Calculations on an O vacancy (charge +2; 0.5 Å into the amorphous In3GaZn2O8 from the interface; nearest its centre are Zn at 2.1 Å, Hf at 2.2 Å and Ga at 2.4 Å) in a stack of a-HfO₂-coated a-In₃GaZn₂O₈ with PBEsol on HSE06 geometries (remark: atoms' shifts narrowly missed their lab check; one small model of the interface; includes a wider rearrangement of the stack) yield a defect-induced initial-state Zn 2p core-level shift for one atom 2.1 Å from the defect center of 1.48 eV, a defect-induced initial-state Hf 4f core-level shift for one atom 2.2 Å from the defect center of 0.50 eV, a defect-induced initial-state Ga 2p core-level shift for one atom 2.4 Å from the defect center of 0.51 eV, a mean defect-induced chemical shift of the oxygen 1s binding energy (initial state, 2 atoms at 2.6 Å from the defect centre) of 0.54 eV, a defect-induced O 1s XPS binding energy shift in the initial-state approximation for an atom located 2.8 Å from the center of the defect, ranked 3rd of the 3 types there in descending order of value of -0.25 eV and a defect-induced O 1s XPS binding energy shift in the initial-state approximation for an atom located 2.8 Å from the center of the defect, ranked 2nd of the 3 types there in descending order of value of 0.29 eV.